DFT results

formula	space group	method	result
NaAuPaTe3	P21/m	r²SCAN+rVV10	Pa spin moment magnitude (with SOC) 0.93 Bohr magnetons
Ba2 Mg1 Te5 U1	Cmc2_1	r²SCAN+rVV10	U spin moment magnitude (with SOC) 2.02 Bohr magnetons
VNiIrGa	I-4m2	r2SCAN	V spin moment magnitude (with SOC) 0.62 Bohr magnetons; Ni spin moment magnitude (with SOC) 0.37 Bohr magnetons; net μ_spin (SOC) 0.99 μB per formula unit
Cu1 F8 Sb2	C2/m	r²SCAN+U+rVV10	Cu spin moment magnitude (with SOC) 0.78 Bohr magnetons
Al1 Np1 O3	R-3c	r2SCAN	Np spin moment magnitude (with SOC) 3.42 Bohr magnetons
AcMn3Ga4O12	Im-3	r²SCAN+U	Mn spin moment magnitude (with SOC) 3.38 Bohr magnetons
FeIr4CuGa2	P4/mmm	r2SCAN	Fe spin moment magnitude (with SOC) 3.38 Bohr magnetons; Ir spin moment magnitude (with SOC) 0.26 Bohr magnetons; net μ_spin (SOC) 4.39 μB per formula unit
CrSnSe3	R-3	r2SCAN	Cr spin moment magnitude (with SOC) 2.79 Bohr magnetons; net μ_spin (SOC) 2.42 μB per formula unit